{"formula": "Y2PdInSn4", "sg": "P4/mmm", "case": "+1.5% uniaxial strain along [110]", "xc": "PET-OMat-S (machine-learned potential)", "energy relative to the unstrained cell [meV/atom]": 1.023, "uniaxial stress, positive in tension [GPa]": 0.889}
{"formula": "PdNiGe2", "sg": "P21/m", "case": "+3% biaxial strain in the (010) plane", "xc": "CHGNet 0.3.0 (machine-learned potential)", "energy relative to the unstrained cell [meV/atom]": 4.529, "mean in-plane stress, positive in tension [GPa]": 1.663}
{"formula": "L10 PtZn", "sg": "P4/mmm", "case": "+1% biaxial strain in the (001) plane, other dimensions held", "xc": "SevenNet-l3i5 (machine-learned potential)", "energy relative to the unstrained cell [meV/atom]": 3.594, "mean in-plane stress, positive in tension [GPa]": 3.814}
{"formula": "NbMoO5", "sg": "Amm2", "case": "-1.5% biaxial strain in the (001) plane", "xc": "CHGNet 0.3.0 (machine-learned potential)", "energy relative to the unstrained cell [meV/atom]": 6.273, "mean in-plane stress, positive in tension [GPa]": -4.899}
{"formula": "HfRhGe", "sg": "P-62m", "case": "+2% uniaxial strain along [0001]", "xc": "MACE-MPA-0 (machine-learned potential)", "energy relative to the unstrained cell [meV/atom]": 2.799, "uniaxial stress, positive in tension [GPa]": 2.753}
{"formula": "S4 Sn1 Ti1", "sg": "P3m1", "case": "-2.25% uniaxial strain along [11-20], other dimensions held", "xc": "PBE+D3(BJ)", "energy relative to the unstrained cell [meV/atom]": 4.971, "uniaxial stress, positive in tension [GPa]": -3.331}
{"formula": "S2 W1", "case": "free-standing 2D crystal, +4.8% biaxial strain in its plane", "xc": "PET-OMat-S (machine-learned potential)", "energy relative to the unstrained cell [meV/atom]": 66.11, "mean in-plane stress, positive in tension [N/m]": 6.935}
{"formula": "ordered HgSe0.8Te0.2", "sg": "I-4m2", "case": "-2% uniaxial strain along [001]", "xc": "DFT-LDA", "energy relative to the unstrained cell [meV/atom]": 0.704, "uniaxial stress, positive in tension [GPa]": -0.385}
{"formula": "Bi1 K3 Nb2 O9", "sg": "P4mm", "case": "+1.2% biaxial strain in the (001) plane", "xc": "DFT (PBE)", "remark": "doubtful", "energy relative to the unstrained cell [meV/atom]": 3.805}
{"formula": "Au1 Cu1 Sn8", "sg": "C222", "case": "+1.6% uniaxial strain along [010]", "xc": "SevenNet-0 (machine-learned potential)", "energy relative to the unstrained cell [meV/atom]": 0.563, "uniaxial stress, positive in tension [GPa]": 0.460}
{"formula": "Cd3 Hg1 Se2 Te2", "sg": "Pmm2", "case": "-1% biaxial strain in the (001) plane", "xc": "DFT (PBE)", "energy relative to the unstrained cell [meV/atom]": 0.810, "mean in-plane stress, positive in tension [GPa]": -0.395}
{"formula": "ordered Ta0.25Nb0.75O2", "sg": "Cmmm", "case": "+3.6% shear strain between [010] and [100]", "xc": "DFT (PBEsol)", "energy relative to the unstrained cell [meV/atom]": 2.026, "shear stress [GPa]": 1.562}
{"formula": "Nb1 O4 Y1", "sg": "P2_1/c", "case": "+2.4% uniaxial strain along [001]", "xc": "PET-OMAD-S (machine-learned potential)", "energy relative to the unstrained cell [meV/atom]": 3.099, "uniaxial stress, positive in tension [GPa]": 3.253}
{"formula": "wurtzite CdS", "sg": "P63mc", "case": "+3% biaxial strain in the (0001) plane", "xc": "CHGNet 0.3.0+D3(BJ) (machine-learned potential)", "energy relative to the unstrained cell [meV/atom]": 9.506, "mean in-plane stress, positive in tension [GPa]": 1.606}
{"formula": "Cr1 Mo7 N8", "sg": "Pmm2", "case": "+1.2% biaxial strain in the (001) plane", "xc": "MACE-MPA-0 (machine-learned potential)", "energy relative to the unstrained cell [meV/atom]": 6.671, "mean in-plane stress, positive in tension [GPa]": 8.981}
{"formula": "O6 Si2 Sn1", "sg": "C222", "case": "+3% biaxial strain in the (100) plane, other dimensions held", "xc": "MACE-MPA-0 (machine-learned potential)", "energy relative to the unstrained cell [meV/atom]": 17.46, "mean in-plane stress, positive in tension [GPa]": 5.431}
{"formula": "Hf1 O6 Sr2 Ti1", "sg": "Amm2", "case": "-1.5% uniaxial strain along [010]", "xc": "DFT (PBEsol)", "energy relative to the unstrained cell [meV/atom]": 2.281, "uniaxial stress, positive in tension [GPa]": -3.603}
{"formula": "Pd1 Pt1", "sg": "I4_1/amd", "case": "+1.2% shear strain between [001] and [110]", "xc": "EAM (force field)", "energy relative to the unstrained cell [meV/atom]": 0.587, "shear stress [GPa]": 1.064}
{"formula": "Ba2 O6 Ti1 Zr1", "sg": "P4mm", "case": "-3% biaxial strain in the (001) plane", "xc": "rigid-ion Morse (force field)", "remark": "doubtful", "energy relative to the unstrained cell [meV/atom]": 29.18, "mean in-plane stress, positive in tension [GPa]": -12.08}
{"formula": "ordered MgS0.5Te0.5", "sg": "P3m1", "case": "+2% biaxial strain in the (11-20) plane, other dimensions held", "xc": "DFT (PBE)", "energy relative to the unstrained cell [meV/atom]": 6.205, "mean in-plane stress, positive in tension [GPa]": 1.666}
{"formula": "Cd1 Mg1 Te4 Zn2", "sg": "Pm", "case": "-1.5% biaxial strain in the (001) plane", "xc": "PET-OMAD-S+D3(BJ) (machine-learned potential)", "energy relative to the unstrained cell [meV/atom]": 3.131, "mean in-plane stress, positive in tension [GPa]": -1.123}
{"formula": "As2 Ca1 Ga1 Li1", "sg": "P3m1", "case": "-3.6% biaxial strain in the (0001) plane", "xc": "DFT (PBEsol)", "energy relative to the unstrained cell [meV/atom]": 21.96, "mean in-plane stress, positive in tension [GPa]": -4.862}
{"formula": "C1 N1 Nb1 Ta1", "sg": "R3m", "case": "-2% biaxial strain in the (10-10) plane", "xc": "PET-OMat-S (machine-learned potential)", "energy relative to the unstrained cell [meV/atom]": 14.82, "mean in-plane stress, positive in tension [GPa]": -10.76}
{"formula": "Co3 Mn2 S2", "sg": "R-3m", "case": "-1.5% biaxial strain in the (0001) plane", "xc": "PET-OMat-S (machine-learned potential)", "energy relative to the unstrained cell [meV/atom]": 3.240, "mean in-plane stress, positive in tension [GPa]": -2.570}
{"formula": "Cu4 O1 S1", "sg": "P-43m", "case": "-2% uniaxial strain along [111]", "xc": "DFT (PBEsol)", "energy relative to the unstrained cell [meV/atom]": 0.010, "uniaxial stress, positive in tension [GPa]": -0.024}
{"formula": "Pb3 Sn1 Te4", "sg": "P4/mmm", "case": "-2.4% biaxial strain in the (001) plane", "xc": "DFT (PBE)", "remark": "doubtful", "energy relative to the unstrained cell [meV/atom]": 15.86}
{"formula": "Si5 Sn1", "sg": "P3m1", "case": "+0.5% biaxial strain in the (0001) plane", "xc": "DFT-LDA", "energy relative to the unstrained cell [meV/atom]": 0.528, "mean in-plane stress, positive in tension [GPa]": 0.864}
{"formula": "ordered Si0.5Ge2.5N4", "sg": "Pm", "case": "-1.5% biaxial strain in the (001) plane", "xc": "DFT (r2SCAN)", "energy relative to the unstrained cell [meV/atom]": 6.951, "mean in-plane stress, positive in tension [GPa]": -6.007}
{"formula": "Hf1 O8 Ti1 Zr2", "sg": "Pm", "case": "-1.5% biaxial strain in the (010) plane, other dimensions held", "xc": "DFT (PBE)", "energy relative to the unstrained cell [meV/atom]": 6.793, "mean in-plane stress, positive in tension [GPa]": -6.127}
{"formula": "O5 Sn1 W1", "sg": "Pmn2_1", "case": "-2.4% uniaxial strain along [001]", "xc": "PET-OMat-S (machine-learned potential)", "remark": "doubtful", "energy relative to the unstrained cell [meV/atom]": 4.179, "uniaxial stress, positive in tension [GPa]": -3.847}
{"formula": "SnHfSiO6", "sg": "P2", "case": "-2% biaxial strain in the (001) plane", "xc": "MACE-MPA-0 (machine-learned potential)", "energy relative to the unstrained cell [meV/atom]": 4.468, "mean in-plane stress, positive in tension [GPa]": -1.748}
{"formula": "O3-NaVO2", "case": "+3% biaxial strain in the (001) plane, other dimensions held", "xc": "SevenNet-l3i5+D3(BJ) (machine-learned potential)", "remark": "not the ground state", "energy relative to the unstrained cell [meV/atom]": 15.92, "mean in-plane stress, positive in tension [GPa]": 7.588}